Task: estimate the HSE06 on r²SCAN geometries result for an In atom (bonded to 6 O at 2.15 to 2.54 Å) in amorphous oxide with a metal composition of In:Ga:Zn = 1:1:2 (undefected host, quenched structure no. 6) (remark: such values missed their lab check, which had only other elements; a learned potential made the glass).
Answer: nuclear quadrupole interaction constant C_Q(¹¹⁵In) 202 MHz

Task: estimate the r²SCAN with semicore states result for an In atom (bonded to 6 O at 2.09 to 2.21 Å) in amorphous In-Ga-Zn oxide (In:Ga:Zn = 3:2:1) (defect-free, quenched sample 1) (remark: such values missed their lab check, which had only other elements; a learned potential made the glass; the sign means little, as η is near 1).
Answer: nuclear quadrupole interaction constant C_Q(¹¹⁵In) 96 MHz

Q: What does LAK on r²SCAN geometries give for an In atom (bonded to 6 O; 2.58 Å from the defect) at interstitial H (charge -1; as a hydroxyl; nearest metals Zn at 2.2 Å, Zn at 2.3 Å, In at 2.5 Å, In at 2.6 Å and In at 2.6 Å) in amorphous In-Zn-O with In:Zn = 1:3 (remark: such values missed their lab check, which had only other elements; a learned potential made the glass; it may ionize in a larger cell; metals trap two of the electrons, and in HSE06 such forms are almost never as stable as charge +1; includes a lasting rearrangement of the glass)?
A: The nuclear quadrupole interaction constant C_Q(¹¹⁵In) is 148 MHz.

Q: What does LAK on r²SCAN geometries give for an In atom (with a share of the trapped electrons; neighbours O at 2.10, 2.20, 2.30 and 2.40 Å; nearest metal Zn at 2.68 Å; 4.08 Å from the defect) at interstitial H (charge -1; as a hydroxyl; nearest metals Ga at 2.4 Å, Zn at 2.5 Å, Zn at 2.6 Å, Ga at 2.8 Å and Ga at 3.0 Å) in amorphous oxide with a metal composition of In:Ga:Zn = 1:1:4 (remark: such values missed their lab check, which had only other elements; a learned potential made the glass; it may ionize in a larger cell; metals trap two of the electrons, and in HSE06 such forms are almost never as stable as charge +1)?
A: The nuclear quadrupole interaction constant C_Q(¹¹⁵In) is -247 MHz and the EFG asymmetry parameter η is 0.33.

Q: What does LAK on r²SCAN geometries give for an In atom (bonded to 6 O; 2.52 Å from the defect) at interstitial H (charge -1; as a hydroxyl; nearest metals Zn at 2.4 Å, In at 2.5 Å, In at 2.6 Å, In at 2.9 Å and In at 3.1 Å) in amorphous In-Ga-Zn oxide (In:Ga:Zn = 5:1:3) (remark: such values missed their lab check, which had only other elements; a learned potential made the glass; it may ionize in a larger cell; metals trap two of the electrons, and in HSE06 such forms are almost never as stable as charge +1; includes a lasting rearrangement of the glass; the sign means little, as η is near 1)?
A: The nuclear quadrupole interaction constant C_Q(¹¹⁵In) is -93 MHz.

Q: What does r²SCAN give for an In atom (bonded to 6 O; 3.92 Å from the defect) at an O vacancy holding one H (charge +1; as H on metal; the missing O was bonded to 3 In and 1 Ga; nearest metals In at 2.1 Å, Ga at 2.1 Å, In at 2.4 Å, In at 2.6 Å and In at 3.3 Å) in amorphous In-Ga oxide (In:Ga = 2:1) (remark: such values missed their lab check, which had only other elements; a learned potential made the glass)?
A: The nuclear quadrupole interaction constant C_Q(¹¹⁵In) is 118 MHz and the EFG asymmetry parameter η is 0.28.

Task: estimate the LAK on r²SCAN geometries result for an In atom (bonded to 5 O at 2.11 to 2.35 Å) in a-InGaZnO$_4$ model prepared by cooling at 3 K/ps (undefected host, quenched structure no. 1) (remark: such values missed their lab check, which had only other elements; a learned potential made the glass).
Answer: nuclear quadrupole interaction constant C_Q(¹¹⁵In) -198 MHz

Q: What does r²SCAN give for an In atom (bonded to 5 O; 2.96 Å from the defect) at interstitial H (charge -1; as H on metal; nearest metals In at 1.9 Å, In at 2.1 Å, In at 3.0 Å, Zn at 3.3 Å and Ga at 3.6 Å) in amorphous oxide with a metal composition of In:Ga:Zn = 4:2:3 (remark: such values missed their lab check, which had only other elements; a learned potential made the glass; usually not the lowest form at this charge)?
A: The nuclear quadrupole interaction constant C_Q(¹¹⁵In) is 205 MHz and the EFG asymmetry parameter η is 0.77.

Q: What does LAK on r²SCAN geometries give for an In atom (bonded to 5 O at 2.06 to 2.20 Å) (the higher in coupling of 2 such) in amorphous oxide with a metal composition of In:Ga:Zn = 2:2:1 (undefected host, quenched structure no. 5) (remark: such values missed their lab check, which had only other elements; a learned potential made the glass)?
A: The nuclear quadrupole interaction constant C_Q(¹¹⁵In) is 162 MHz.

Task: estimate the r²SCAN result for an In atom (bonded to 6 O at 2.10 to 2.26 Å) (the higher in coupling of 2 such) in amorphous oxide with a metal composition of In:Ga:Zn = 10:1:1 (undefected host, quenched structure no. 1) (remark: such values missed their lab check, which had only other elements; a learned potential made the glass).
Answer: nuclear quadrupole interaction constant C_Q(¹¹⁵In) 195 MHz and EFG asymmetry parameter η 0.18

Q: What does LAK on r²SCAN geometries give for an In atom (bonded to 5 O; to 6 O without the defect; 2.42 Å from the defect) at an O vacancy (charge 0; the missing O was bonded to 1 In, 1 Ga and 1 Zn; nearest metals Ga at 1.4 Å, Zn at 1.6 Å, In at 2.4 Å, Ga at 3.1 Å and In at 3.4 Å) in amorphous In-Ga-Zn oxide (In:Ga:Zn = 1:3:2) (remark: such values missed their lab check, which had only other elements; a learned potential made the glass)?
A: The nuclear quadrupole interaction constant C_Q(¹¹⁵In) is -248 MHz.

Task: estimate the LAK on r²SCAN geometries result for an In atom (bonded to 5 O; 2.68 Å from the defect) at interstitial H (charge -1; as a hydroxyl; nearest metals Zn at 2.6 Å, In at 2.7 Å, In at 2.7 Å, In at 2.8 Å and Zn at 3.0 Å) in amorphous In-Ga-Zn oxide (In:Ga:Zn = 2:1:2) (remark: such values missed their lab check, which had only other elements; a learned potential made the glass; metals trap two of the electrons, and in HSE06 such forms are almost never as stable as charge +1; includes a lasting rearrangement of the glass).
Answer: nuclear quadrupole interaction constant C_Q(¹¹⁵In) -193 MHz

Task: estimate the HSE06 on r²SCAN geometries result for an In atom (with a share of the trapped electrons; neighbours O at 2.13, 2.15 and 2.25 Å; nearest metal Zn at 2.82 Å; 5.15 Å from the defect) at an O vacancy holding one H (charge -1; as H on metal; the missing O was bonded to 2 In and 1 Zn; nearest metals In at 1.9 Å, Zn at 2.1 Å, In at 2.2 Å, In at 3.2 Å and Zn at 3.6 Å) in amorphous In-Zn-O with In:Zn = 1:1 (remark: such values missed their lab check, which had only other elements; a learned potential made the glass; the structure isn't a minimum in HSE06; it may ionize in a larger cell; metals trap two of the electrons, and in HSE06 such forms are almost never as stable as charge +1).
Answer: nuclear quadrupole interaction constant C_Q(¹¹⁵In) 361 MHz and EFG asymmetry parameter η 0.86

Q: What does r²SCAN with semicore states give for an In atom (bonded to 5 O at 2.05 to 2.23 Å) in amorphous In-Ga oxide (In:Ga = 3:1) (defect-free, quenched sample 3) (remark: such values missed their lab check, which had only other elements; a learned potential made the glass)?
A: The nuclear quadrupole interaction constant C_Q(¹¹⁵In) is 183 MHz.

Q: What does HSE06 on r²SCAN geometries give for an In atom (bonded to 5 O at 2.07 to 2.20 Å) in amorphous In-Zn-O with In:Zn = 2:1 (undefected host, quenched structure no. 1) (remark: such values missed their lab check, which had only other elements; a learned potential made the glass)?
A: The nuclear quadrupole interaction constant C_Q(¹¹⁵In) is 149 MHz.

Q: What does HSE06 on r²SCAN geometries give for an In atom (bonded to 5 O; to 4 O without the defect; 2.76 Å from the defect) at interstitial H (charge -1; as a hydroxyl; nearest metals In at 2.4 Å, In at 2.5 Å, In at 2.8 Å, In at 2.9 Å and In at 2.9 Å) in amorphous oxide with a metal composition of In:Ga:Zn = 4:1:1 (remark: such values missed their lab check, which had only other elements; a learned potential made the glass; it may ionize in a larger cell; metals trap two of the electrons, and in HSE06 such forms are almost never as stable as charge +1; includes a lasting rearrangement of the glass)?
A: The nuclear quadrupole interaction constant C_Q(¹¹⁵In) is -137 MHz.